At the r2SCAN+SOC level, RhGa3 (P42/mnm) shows a near-Fermi-level density of states (DOS, window half-width ≈ 0.4 eV) of 0.218 states/eV per atom. According to r2SCAN meta-GGA, Al-site In (In_Al) in Zn3Al (I4/mmm) (1/8 substitution) has a near-Fermi-level density of states (DOS, window half-width ≈ 0.4 eV) of 0.305 states/eV per atom.